Calculated properties

RPBE gives regular Si–O bond, near-interface, SiO$_{2}$ on Si$_{0.75}$Ge$_{0.25}$(001), strained to Si (0.6 Å into the Si0.75Ge0.25 from interface 1, total charge 0, reaction: Si-O + NH3 → Si-NH2 + H-O) (remark: one path at one site in one model; the bonds that change differ from those named; not checked against measurements) a relative energy of the initial state (zero: separated neutral site and NH$_{3}$ gas molecule) of 1.14 eV, an energy at the top of the minimum-energy path relative to the unreacted neutral site and isolated NH$_{3}$ of 2.93 eV and an E$_{FS}$ relative to neutral site + NH$_{3}$(g) of 2.75 eV.